crystal; case; method; remark; C_Q (e²qQ/h) of ¹⁷O [MHz]; quadrupolar asymmetry
low-density amorphous structure of InGaZnO4 at 5.53 grams per cubic centimetre; "O atom (bonded to 2 Ga and 2 Zn; to 2 Ga and 1 Zn without the defect; 3.76 Å from the defect) at interstitial H (charge +1; as a hydroxyl; nearest metals In at 2.5 Å, Zn at 2.6 Å, Zn at 2.8 Å, Ga at 2.9 Å and Zn at 3.2 Å)"; r²SCAN; "such values missed their lab check; a learned potential made the glass"; 3.97; 0.34